Task: estimate the r²SCAN result for Ba<sub>3</sub>SiO (Imma) (external pressure of 1.5 GPa) (remark: without LO-TO splitting).
Answer: highest optical phonon frequency at Γ 326 cm⁻¹

Q: What does r²SCAN give for In<sub>2</sub>S<sub>2</sub>Se (Immm) (remark: without LO-TO splitting)?
A: The highest optical phonon frequency at Γ is 316 cm⁻¹.

Q: What does EAM (force field) give for B19 TiAu (Pmma) (+1.5% biaxial strain in the (001) plane, other dimensions held) (remark: without LO-TO splitting)?
A: The highest optical phonon frequency at Γ is 196 cm⁻¹.

Task: estimate the r2SCAN+rVV10 result for W<sub>2</sub>Se<sub>3</sub>Te (P3m1) (biaxial ε<sub>∥</sub> = -1.5%, (0001) plane) (remark: without LO-TO splitting).
Answer: highest optical phonon frequency at Γ 308 cm⁻¹

Q: What does r²SCAN give for MgZrTeO<sub>6</sub> (P312) (biaxial ε<sub>∥</sub> = +1%, (11-20) plane) (remark: without LO-TO splitting)?
A: The highest optical phonon frequency at Γ is 670 cm⁻¹.

Task: estimate the r²SCAN result for Ta<sub>2</sub>PtAg<sub>3</sub> (R-3m) (remark: without LO-TO splitting).
Answer: highest optical phonon frequency at Γ 333 cm⁻¹

Q: What does rev-vdW-DF2 give for NbRuSi (P-6m2) (+3% biaxial strain in the (10-10) plane, other dimensions held) (remark: without LO-TO splitting)?
A: The highest optical phonon frequency at Γ is 337 cm⁻¹.

Task: estimate the r²SCAN result for Mg<sub>2</sub>Cd<sub>3</sub>S<sub>3</sub>Te<sub>2</sub> (R3m) (uniaxially strained by +0.8% along [11-20]) (remark: without LO-TO splitting).
Answer: highest optical phonon frequency at Γ 367 cm⁻¹

Q: What does r²SCAN give for 211 MAX phase V<sub>2</sub>AlC ((11-20) in-plane biaxial strain of -1.5%, no out-of-plane cell relaxation) (remark: without LO-TO splitting)?
A: The highest optical phonon frequency at Γ is 727 cm⁻¹.

Q: What does PBEsol give for AuGeAs<sub>2</sub> (C2/m) ((010) in-plane biaxial strain of +1.5%, no out-of-plane cell relaxation) (remark: without LO-TO splitting)?
A: The highest optical phonon frequency at Γ is 228 cm⁻¹.

Task: estimate the Stillinger-Weber (force field) result for Zn<sub>5</sub>S<sub>2</sub>Se<sub>2</sub>Te (R3m) ((10-10) in-plane biaxial strain of +3%, no out-of-plane cell relaxation) (remark: without LO-TO splitting).
Answer: highest optical phonon frequency at Γ 406 cm⁻¹

Q: What does PBEsol give for Nb<sub>2</sub>Pd (I4/mcm) (remark: without LO-TO splitting)?
A: The highest optical phonon frequency at Γ is 308 cm⁻¹.

Task: estimate the PET-OMat-S+D3(BJ) (machine-learned potential) result for Ga<sub>3</sub>Al<sub>3</sub>TeSe<sub>2</sub>S<sub>3</sub> (P31m) (biaxial ε<sub>∥</sub> = -2%, (0001) plane) (remark: without LO-TO splitting).
Answer: highest optical phonon frequency at Γ 436 cm⁻¹

Task: estimate the PBEsol result for Cd<sub>5</sub>Cu (P4/mmm) (remark: without LO-TO splitting).
Answer: highest optical phonon frequency at Γ 158 cm⁻¹

Task: estimate the r²SCAN result for CaTe (P6<sub>3</sub>/mmc) (remark: without LO-TO splitting).
Answer: highest optical phonon frequency at Γ 251 cm⁻¹

Task: estimate the PBEsol result for Al<sub>6</sub>NP<sub>5</sub> (Pmm2) (remark: without LO-TO splitting).
Answer: highest optical phonon frequency at Γ 639 cm⁻¹

Task: estimate the MACE-MPA-0 (machine-learned potential) result for Li<sub>2</sub>InGaTe<sub>4</sub> (I-4) (remark: without LO-TO splitting).
Answer: highest optical phonon frequency at Γ 340 cm⁻¹

Task: estimate the r²SCAN result for CaLa2GeN (P4/mmm) (on the lattice of CaLa2SnN) (remark: without LO-TO splitting).
Answer: highest optical phonon frequency at Γ 289 cm⁻¹

Q: What does HSE06 give for NbCr<sub>2</sub>C<sub>2</sub> (R-3m) (remark: without LO-TO splitting)?
A: The highest optical phonon frequency at Γ is 624 cm⁻¹.

Task: estimate the r²SCAN result for Cd<sub>7</sub>HgS<sub>8</sub> (P3m1) (remark: without LO-TO splitting).
Answer: highest optical phonon frequency at Γ 295 cm⁻¹

Task: estimate the rev-vdW-DF2 result for 1T-TaSe<sub>2</sub> (under uniaxial strain of +1.6% in the [11-20] direction, other dimensions fixed) (remark: without LO-TO splitting).
Answer: highest optical phonon frequency at Γ 255 cm⁻¹

Task: estimate the HSE06+D3 result for HgB<sub>2</sub>C<sub>8</sub>N<sub>8</sub> (P-3m1) (biaxial ε<sub>∥</sub> = -1.5%, (0001) plane) (remark: without LO-TO splitting).
Answer: highest optical phonon frequency at Γ 2425 cm⁻¹

Task: estimate the r²SCAN result for B<sub>2</sub>PAs (P-4m2) (applied [100]–[001] shear of +4.5%) (remark: without LO-TO splitting).
Answer: highest optical phonon frequency at Γ 789 cm⁻¹

Task: estimate the HSE06 result for TiPdPtGa (F-43m) (cell parameters taken from TiPdNiGa) (remark: without LO-TO splitting).
Answer: highest optical phonon frequency at Γ 258 cm⁻¹